DFT results

N dangling bond (backed by two Si) near the interface of SiO2 on Si3N4 (model 2), 0.9 Å into the a-Si3N4 from interface 2; TASK (remark: one site in one model; one charge is only metastable; the defect moves or rebonds away from this site; the same calculation in HSE06 missed its lab check); transition level above valence band of amorphous Si3N4 (+1/0) -1.32 eV